First-principles data

crystal	symmetry	method	states at the Fermi level [per eV per atom]
TiVPd14	P4/mmm	r2SCAN	1.00